Hf2InN in R-3m, +1% strain applied along the [11-20] axis by GGA-PBEsol -> V/N 16 A^3/atom
Ti3TaTl2C2 in P3m1, P = 1.5 GPa by optB86b-vdW -> N(E) within ~0.2 eV of E_F 0.383 states/eV per atom
NbTi2S2Se4 in P3m1 by r2SCAN+rVV10 -> theoretical energy gap 0.0 eV
Nb2GeSe2 in R-3m, -3.6% strain applied along the [1-100] axis by PBEsol+DMFT -> largest local d moment surviving at long times in the paramagnet 0.110 μB, largest unscreened (instantaneous) d-shell local moment 1.730 μB, quasi-particle mass in units of the bare band mass 1.116
Ni2CoCuIn8 in P422 by HSE -> N(E) within ~0.4 eV of E_F 0.399 states/eV per atom
C6H8Br2N2Ni in P2/c by rVV10 (remark: doubtful) -> direction-averaged hole mass m_h (harmonic mean) 2.655 m_0
CdAs2 (cadmium diarsenide) in I4122, (110) biaxial strain, ε = +2% by WC -> strain energy E_s 6.250 meV/atom, mean in-plane stress σ_∥ (positive = tensile) 1.902 GPa
CaY3Al8 in R3m, (0001) biaxial strain, ε = -3% by r²SCAN -> theoretical energy gap 0.0 eV
PbZrO3 (lead zirconate) in R-3c by HSE06+BSE -> optical reflectance for 589 nm light 20.19 %, optical constant n at 589 nm 2.632; vs measured: PbZrO3 (Pbam): refractive index 2.2 (at 589 nm, greatest principal value)
FeN (iron mononitride) in I4/mmm by r²SCAN -> aggregate shear-wave velocity V_S 3.340 km/s, Debye temperature (elastic) 538.0 K
NaBaAgHfS4 in P-42c by r²SCAN -> V/N 26 A^3/atom
Ru2As2TeSe in P-1, constrained to the Fe2As2TeSe lattice by HSE -> theoretical lowest direct band-gap energy E_dir 1.839 eV
AgCu in P21/m, -1.5% uniaxial strain along [001] by GGA-PBEsol -> theoretical energy gap 0.0 eV
Lu3Si7 in Cmmm by r²SCAN -> N(E) within ~0.2 eV of E_F 0.216 states/eV per atom
LiZrPd2 in P63/mmc by GGA-PBEsol -> bulk modulus 125 GPa
LaCu2BiO2Te2 in Cmm2 by M05 -> theoretical energy gap 2.0 eV
BaTiP2 in R-3m by GGA-PBEsol (remark: without LO-TO splitting) -> highest phonon wavenumber at q = 0 (without LO–TO splitting) 305 cm-1
SbAlCl6 in C2/m by PET-OMat-S+D3(BJ) (machine-learned potential) -> bulk modulus 7 GPa
LiMgSeH in R-3m by r²SCAN -> direction-averaged hole mass m_h (harmonic mean) 0.772 m_0
KAuSe2O8 in P-1, constrained to the KAuS2O8 lattice by GGA-PBEsol -> photon energy at which the absorption coefficient reaches 10 μm⁻¹ 2.650 eV, optical reflectance for 589 nm light 16.98 %, optical constant n at 589 nm 2.402, extinction coefficient k at 589 nm 0.007, optical constant n at 193 nm 2.074, extinction coefficient k at 193 nm 0.372
D022 tantalum trialuminide by M06-SX -> N(E) within ~0.2 eV of E_F 0.082 states/eV per atom
Mn3Fe2Ni in P3m1 by r²SCAN -> aggregate shear-wave velocity V_S 2.356 km/s, Debye temperature (elastic) 332.4 K
pyrochlore-type lanthanum zirconate, (001) biaxial strain, ε = -1% by r²SCAN (remark: doubtful) -> direction-averaged hole mass m_h (harmonic mean) 0.833 m_0
MgSiS3 in C2/c by SevenNet-l3i5 (machine-learned potential) -> lowest optical phonon frequency at Γ (imaginary shown as negative) 84.88 cm-1